Compound, System, Functional, Remark, Smallest-magnitude principal component of A(²⁷Al) [MHz], ²⁷Al principal hyperfine constant Aii (middle in magnitude) [MHz], Largest-magnitude principal value of the ²⁷Al hyperfine tensor [MHz]
Al1 N1, "Hf dopant on an Al site complexed with a Hf dopant on an Al site, charge 0, spin 1, about Cs symmetry, nucleus: Al with 4 N at 1.88 to 1.89 Å, 3.27 Å from the atom with the most spin, mean of 2 alike", HSE06, the ground state is unsure; the isotropic part lacks core polarization, 9.52, 9.78, 11.9